{"formula": "tetragonal PbHfO₂S", "sg": "P4/mmm, No. 123", "case": "at a pressure of 5 GPa", "xc": "GGA-PBE", "lattice constant a [Å]": 4.097, "cell parameter along the c axis [Å]": 5.092, "calculated density [g cm⁻³]": 8.738, "average nearest-neighbor distance [Å]": 2.318, "shortest S–neighbor distance in the first coordination shell [Å]": 2.546, "longest center-to-vertex distance in the S coordination polyhedron [Å]": 2.897}
{"formula": "wurtzite aluminum arsenide", "sg": "P6₃mc, No. 186", "xc": "GFN1-xTB (tight binding)", "Hill-averaged shear modulus GH [GPa]": 27.43, "polycrystalline Young's modulus (Hill) [GPa]": 72.43, "elastic stiffness constant C11 [GPa]": 106.1, "elastic stiffness constant C12 [GPa]": 54.31, "elastic stiffness constant C13 [GPa]": 37.63, "elastic stiffness constant C33 [GPa]": 134.2, "measured": "AlAs (F-43m): shear modulus 42.4 GPa, Young's modulus 116 GPa"}
{"formula": "hexagonal bismuth antimonide (BiSb)", "sg": "P6₃mc, No. 186", "xc": "PBE+D3(BJ)", "V/N [Å^3/atom]": 40.4}
{"formula": "AgCuMn2Sb2", "sg": "P-4m2", "xc": "GGA-PBEsol", "V/N [Å^3/atom]": 17.6}
{"formula": "cubic LiAgGa₂", "sg": "Fm-3m, No. 225", "xc": "GGA-PBE", "lowest zone-center optical phonon frequency (negative if imaginary) [cm^-1]": 112.3}
{"formula": "monoclinic Pb₃CdSe₄", "sg": "C2/m, No. 12", "case": "(100) plane strained biaxially by +3%, remaining dimensions unchanged", "xc": "GGA-PBEsol", "remark": "doubtful", "direction-averaged hole mass mh (harmonic mean) [m_e]": 0.242}
{"formula": "monoclinic Mg₂LaTaO₆", "sg": "C2/m, No. 12", "xc": "r²SCAN", "me* [m_e]": 0.59}
{"formula": "boron nitride (BN)", "case": "isolated sheet", "xc": "r2SCAN+D4", "remark": "without LO-TO splitting", "highest optical phonon frequency at Γ [cm^-1]": 1373}
{"formula": "Zr2TiMoS8", "sg": "P2/m", "case": "-2% uniaxial strain along [100]", "xc": "LDA", "average DOS within approximately ±0.4 eV of the Fermi level [states/eV per atom]": 0.398}
{"formula": "Tl2ClI", "sg": "Amm2", "case": "-3% uniaxial strain along [100]", "xc": "GGA-PBEsol", "longest center-to-vertex distance in the Cl coordination polyhedron [Å]": 2.919, "strain averaged over the two transverse directions [%]": 1.190}
{"formula": "α-GeTe", "sg": "R3m", "case": "-0.8% biaxial strain in the (11-20) plane", "xc": "GGA-PBEsol", "elastic strain energy [meV per atom]": 1.065, "⟨σ∥⟩ (tension positive) [GPa]": -0.832}
{"formula": "hexagonal VSSe", "sg": "P-6m2, No. 187", "case": "(0001) plane strained biaxially by +2%, remaining dimensions unchanged", "xc": "r2SCAN+rVV10", "magnetic moment per atom [Bohr magnetons per atom]": 0.33}